| formula | space group | case | theory | cell volume per atom [A^3/atom] |
|---|---|---|---|---|
| thallium(I) orthovanadate | R3m, no. 160 | spin polarisation off | r²SCAN | 19.5 |
| tantalum oxytrifluoride | R3m, no. 160 | - | r2SCAN+rVV10 | 16.2 |